Computed values

crystal & symmetry & case & functional & remark & result \\
\hline
Hg2Mg5ZnS4Se4 & P1 & - & GGA-PBE & - & mean distance from Mg to its 4 nearest neighbours 2.534 Å \\
NbS4Sb & P-6m2 & W_Nb defect, 1 in every 4 substituted & LDA & doubtful: it includes the strain energy of another functional's geometry & substitution energy 1.0 eV \\